ZrO2 in Pca21, ruthenium substitutional on zirconium (RuZr) by DD-RSH-CAM → distance from the Ru atom to its nearest neighbour, O (charge -2) 2.07 Å, displacement of the Ru atom from the lattice site (charge -2) 0.43 Å, distance from the Ru atom to its nearest neighbour, O (charge -4) 2.01 Å, displacement of the Ru atom from the lattice site (charge -4) 1.04 Å
tetragonal perovskite BaTiO3, ruthenium substitutional on barium (RuBa) by r²SCAN (remark: the perfect host is probably unstable at 0 K) → distance from the Ru atom to its nearest neighbour, O (charge +6) 1.62 Å, displacement of the Ru atom from the lattice site (charge +6) 1.07 Å, distance from the Ru atom to its nearest neighbour, O (charge +4) 1.62 Å, displacement of the Ru atom from the lattice site (charge +4) 1.07 Å, distance from the Ru atom to its nearest neighbour, O (charge +2) 1.94 Å, displacement of the Ru atom from the lattice site (charge +2) 1.17 Å
zircon-type HfSiO4, ruthenium substitutional on hafnium (RuHf) by r²SCAN → distance from the Ru atom to its nearest neighbour, O (charge +2) 1.96 Å, displacement of the Ru atom from the lattice site (charge +2) 0.15 Å, distance from the Ru atom to its nearest neighbour, O (charge +1) 2.00 Å, displacement of the Ru atom from the lattice site (charge +1) 0.28 Å, distance from the Ru atom to its nearest neighbour, O (charge -1) 2.17 Å, displacement of the Ru atom from the lattice site (charge -1) 0.00 Å
alpha-TeO2, ruthenium interstitial (Ru_i) by r²SCAN (remark: this charge state isn't settled) → distance from the Ru atom to its nearest neighbour, O (charge +5) 1.78 Å, distance from the Ru atom to its nearest neighbour, O (charge +4) 1.93 Å, distance from the Ru atom to its nearest neighbour, O (charge +3) 1.96 Å, distance from the Ru atom to its nearest neighbour, O (charge +2) 2.01 Å, distance from the Ru atom to its nearest neighbour, O (charge +1) 2.05 Å, distance from the Ru atom to its nearest neighbour, O (charge 0) 2.08 Å
tetragonal HfO2, ruthenium substitutional on hafnium (RuHf) by DD-RSH-CAM (remark: this charge state isn't settled) → distance from the Ru atom to its nearest neighbour, O (charge +4) 1.71 Å, displacement of the Ru atom from the lattice site (charge +4) 0.36 Å, distance from the Ru atom to its nearest neighbour, O (charge +3) 1.85 Å, displacement of the Ru atom from the lattice site (charge +3) 0.66 Å, distance from the Ru atom to its nearest neighbour, O (charge +2) 1.80 Å, displacement of the Ru atom from the lattice site (charge +2) 0.26 Å